HSE06 hybrid DFT predicts that Y6SbS4 (Cmcm) has a calculated bandgap of 0.00 eV.
r2SCAN meta-GGA gives CuMnNp2O8 (Cmmm) a calculated bandgap of 0.00 eV.
r2SCAN+rVV10 predicts that Rb3NdAc2S6 (C2/m) (remark: 4f levels left out) has a calculated bandgap of 2.95 eV.
r2SCAN+rVV10 predicts that Cu3In3SiSe8 (P-4) has a calculated bandgap of 0.69 eV.
HSE06 hybrid DFT gives Ba3Sc2S6 (I4/mmm) a calculated bandgap of 1.94 eV.
HSE06 hybrid DFT predicts that Pb3O4 (P4_2/mbc) has a calculated bandgap of 2.09 eV. In the lab, Pb3O4 (P42/mbc) shows a band gap of 2.14 eV (red lead).
HSE06 hybrid DFT predicts that Na5CuO2(OH)2 (Pnma) has a calculated bandgap of 3.33 eV.
r2SCAN+rVV10 predicts that Tl2GeS3 (C2/m) has a calculated bandgap of 1.00 eV. In experiments on Tl2GeS3 (P-1), the band gap is 2.3 eV.
r2SCAN meta-GGA gives CrNi2Ir (P4/mmm) a calculated bandgap of 0.00 eV.
r2SCAN+U gives SrLa2Cu2O6 (I4/mmm) a calculated bandgap of 1.32 eV.
r2SCAN meta-GGA gives TiNiPd2Pt2 (Pmc21) a calculated bandgap of 0.00 eV.
HSE06 hybrid DFT gives PdPtF6 (R-3) a calculated bandgap of 3.16 eV.
HSE06 hybrid DFT predicts that Cu2FeTi3S8 (R-3m) has a calculated bandgap of 0.21 eV.
HSE06 hybrid DFT predicts that C11H9Cl2N3O (P-1) has a calculated bandgap of 3.81 eV.
HSE06 hybrid DFT gives AuO (P2_1/c) a calculated bandgap of 1.17 eV.
HSE06 hybrid DFT gives C9H14CuF3O3S (P-1) a calculated bandgap of 5.61 eV.
r2SCAN meta-GGA gives Zr2TiAl (Fm-3m) a calculated bandgap of 0.00 eV.
r2SCAN+rVV10 gives Cs2Zn3SnAs4 (C222) a calculated bandgap of 0.06 eV.
r2SCAN meta-GGA gives NiMnS3 (R-3) a calculated bandgap of 0.00 eV.
HSE06 hybrid DFT predicts that BaCuN (C2/c) has a calculated bandgap of 0.56 eV.
r2SCAN meta-GGA gives TlBa2ReO6 (R-3) a calculated bandgap of 1.67 eV.
r2SCAN+U gives Sr2Ca2Co3FeO12 (Pm) a calculated bandgap of 0.00 eV.
HSE06 hybrid DFT predicts that Ba3MgRe2N6 (P-3m1) has a calculated bandgap of 2.07 eV.
r2SCAN meta-GGA predicts that IrGe2 (Pnnm) has a calculated bandgap of 0.00 eV.
HSE06 hybrid DFT gives CsK2F3 (P-3m1) a calculated bandgap of 7.87 eV.
HSE06 hybrid DFT gives ZnAl2Te2Se2 (P1) a calculated bandgap of 2.76 eV.
HSE06 hybrid DFT gives Nb2Ru3Sn2 (R3m) a calculated bandgap of 0.71 eV.
r2SCAN meta-GGA gives Y2Fe2Sn2C (C2/m) a calculated bandgap of 0.00 eV.
HSE06 hybrid DFT predicts that CsRb2KI4 (P2/m) has a calculated bandgap of 4.89 eV.
r2SCAN meta-GGA predicts that Li4TiTe3O12 (P2) has a calculated bandgap of 2.21 eV.
HSE06 hybrid DFT predicts that BaCd2CoF8 (P2/m) has a calculated bandgap of 3.60 eV.
r2SCAN meta-GGA gives CoPdPt2 (R3m) a calculated bandgap of 0.00 eV.